r2SCAN gives the 197Au Mössbauer spectrum of Pt<sub>2</sub>AuB (space group R3m, no. 160) a nuclear quadrupole splitting of Au of -1.91 mm/s, a main component V<sub>zz</sub> of the EFG tensor at Au of -18.0 ×10²¹ V/m² and a η of the EFG at Au of 0.00. r2SCAN predicts that the 197Au Mössbauer spectrum of Pd<sub>8</sub>Au<sub>2</sub>Ge (space group C2/m, no. 12) has a nuclear quadrupole splitting of Au of -0.18 mm/s, a main component V<sub>zz</sub> of the EFG tensor at Au of -1.69 ×10²¹ V/m² and a η of the EFG at Au of 0.18. r2SCAN predicts that the 193Ir Mössbauer spectrum of Sc3Ir2In3 (space group P-62m) has a nuclear quadrupole splitting of Ir of 2.64 mm/s, a main component V<sub>zz</sub> of the EFG tensor at Ir of 17.1 ×10²¹ V/m² and a η of the EFG at Ir of 0.00. r2SCAN gives the 197Au Mössbauer spectrum of MgAu<sub>2</sub>Zn (space group P4/mmm, no. 123) a nuclear quadrupole splitting of Au of -0.62 mm/s, a main component V<sub>zz</sub> of the EFG tensor at Au of -5.24 ×10²¹ V/m² and a η of the EFG at Au of 0.84. r2SCAN predicts that the 193Ir Mössbauer spectrum of IrInGe (space group P4/nmm, no. 129) has a nuclear quadrupole splitting of Ir of 0.25 mm/s, a main component V<sub>zz</sub> of the EFG tensor at Ir of 1.60 ×10²¹ V/m² and a η of the EFG at Ir of 0.00. r2SCAN gives the 193Ir Mössbauer spectrum of Y<sub>4</sub>IrPd<sub>3</sub> (space group Pmm2, no. 25) a nuclear quadrupole splitting of Ir of -2.31 mm/s, a main component V<sub>zz</sub> of the EFG tensor at Ir of -14.9 ×10²¹ V/m² and a η of the EFG at Ir of 0.18. r2SCAN gives the 197Au Mössbauer spectrum of La<sub>8</sub>Co<sub>4</sub>Au (space group C2/m, no. 12) a nuclear quadrupole splitting of Au of -5.14 mm/s, a main component V<sub>zz</sub> of the EFG tensor at Au of -47.6 ×10²¹ V/m² and a η of the EFG at Au of 0.34. r2SCAN predicts that the 197Au Mössbauer spectrum of Ag<sub>3</sub>AuSe<sub>3</sub> (space group P-1, no. 2) has a nuclear quadrupole splitting of Au of -3.73 mm/s, a main component V<sub>zz</sub> of the EFG tensor at Au of -34.0 ×10²¹ V/m² and a η of the EFG at Au of 0.45. r2SCAN+rVV10 predicts that the 193Ir Mössbauer spectrum of MnIrTe<sub>4</sub> (space group P2/m, no. 10) has a nuclear quadrupole splitting of Ir of 1.28 mm/s, a main component V<sub>zz</sub> of the EFG tensor at Ir of 7.24 ×10²¹ V/m² and a η of the EFG at Ir of 0.98. r2SCAN gives the 193Ir Mössbauer spectrum of SrMg<sub>4</sub>Ir (space group Pmma, no. 51) a nuclear quadrupole splitting of Ir of -1.43 mm/s, a main component V<sub>zz</sub> of the EFG tensor at Ir of -9.10 ×10²¹ V/m² and a η of the EFG at Ir of 0.35. r2SCAN predicts that the 193Ir Mössbauer spectrum of AgIr<sub>2</sub>F<sub>11</sub> (space group I4/mcm, no. 140) has a nuclear quadrupole splitting of Ir of 0.12 mm/s, a main component V<sub>zz</sub> of the EFG tensor at Ir of 0.74 ×10²¹ V/m² and a η of the EFG at Ir of 0.30. r2SCAN gives the 197Au Mössbauer spectrum of SrAu<sub>2</sub>ZnAl (space group I-4m2, no. 119) a nuclear quadrupole splitting of Au of 1.01 mm/s, a main component V<sub>zz</sub> of the EFG tensor at Au of 9.37 ×10²¹ V/m² and a η of the EFG at Au of 0.36. r2SCAN gives the Mössbauer signal from 197Au nuclei in ZrTi2AuN (space group P4/mmm, #123) a nuclear quadrupole splitting of Au of 0.34 mm/s, a main component V<sub>zz</sub> of the EFG tensor at Au of 3.18 ×10²¹ V/m² and a η of the EFG at Au of 0.00. r2SCAN predicts that the 193Ir Mössbauer spectrum of CaIrGa3 (space group I4mm) has a nuclear quadrupole splitting of Ir of -0.33 mm/s, a main component V<sub>zz</sub> of the EFG tensor at Ir of -2.12 ×10²¹ V/m² and a η of the EFG at Ir of 0.00. r2SCAN gives the 197Au Mössbauer spectrum of HfPt2Au (space group P4/mmm) a nuclear quadrupole splitting of Au of 2.06 mm/s, a main component V<sub>zz</sub> of the EFG tensor at Au of 19.5 ×10²¹ V/m² and a η of the EFG at Au of 0.00. r2SCAN predicts that the 197Au Mössbauer spectrum of Rb<sub>6</sub>Au<sub>2</sub>O (space group P2<sub>1</sub>/c, no. 14) has a nuclear quadrupole splitting of Au of 0.51 mm/s, a main component V<sub>zz</sub> of the EFG tensor at Au of 4.80 ×10²¹ V/m² and a η of the EFG at Au of 0.14. r2SCAN+rVV10 predicts that the 197Au Mössbauer spectrum of Cs<sub>3</sub>Au<sub>3</sub>Bi<sub>2</sub> (space group R-3m, no. 166) has a nuclear quadrupole splitting of Au of -4.32 mm/s, a main component V<sub>zz</sub> of the EFG tensor at Au of -40.5 ×10²¹ V/m² and a η of the EFG at Au of 0.20. r2SCAN predicts that the 197Au Mössbauer spectrum of Hf<sub>2</sub>Nb<sub>2</sub>Au (space group I4/mmm, no. 139) has a nuclear quadrupole splitting of Au of -2.38 mm/s, a main component V<sub>zz</sub> of the EFG tensor at Au of -22.4 ×10²¹ V/m² and a η of the EFG at Au of 0.00. r2SCAN predicts that the 197Au Mössbauer spectrum of AuRhSnSe<sub>3</sub> (space group Cmcm, no. 63) has a nuclear quadrupole splitting of Au of -3.35 mm/s, a main component V<sub>zz</sub> of the EFG tensor at Au of -31.2 ×10²¹ V/m² and a η of the EFG at Au of 0.28. r2SCAN gives the 197Au Mössbauer spectrum of HfZr2Au (space group P4mm) a nuclear quadrupole splitting of Au of -2.22 mm/s, a main component V<sub>zz</sub> of the EFG tensor at Au of -21.0 ×10²¹ V/m² and a η of the EFG at Au of 0.00. r2SCAN predicts that the 197Au Mössbauer spectrum of PtAuZn6 (space group R-3m) has a nuclear quadrupole splitting of Au of 0.09 mm/s, a main component V<sub>zz</sub> of the EFG tensor at Au of 0.82 ×10²¹ V/m² and a η of the EFG at Au of 0.00. r2SCAN gives the 197Au Mössbauer spectrum of Ti<sub>2</sub>PtCu<sub>2</sub>AuZn<sub>2</sub> (space group P-4m2, no. 115) a nuclear quadrupole splitting of Au of -0.08 mm/s, a main component V<sub>zz</sub> of the EFG tensor at Au of -0.71 ×10²¹ V/m² and a η of the EFG at Au of 0.00. r2SCAN gives the 193Ir Mössbauer spectrum of IrZn<sub>6</sub> (space group Cmmm, no. 65) a nuclear quadrupole splitting of Ir of 2.36 mm/s, a main component V<sub>zz</sub> of the EFG tensor at Ir of 15.1 ×10²¹ V/m² and a η of the EFG at Ir of 0.25. r2SCAN+rVV10 gives the 197Au Mössbauer spectrum of CsRbAu<sub>4</sub>P<sub>2</sub> (space group I-4m2, no. 119) a nuclear quadrupole splitting of Au of -6.53 mm/s, a main component V<sub>zz</sub> of the EFG tensor at Au of -59.3 ×10²¹ V/m² and a η of the EFG at Au of 0.48.